DFT results

According to RPA@r²SCAN, Si6GeC5 (P31m) has a mixing energy relative to SiC and SiGe in the P63mc structure of 218.0 meV/atom.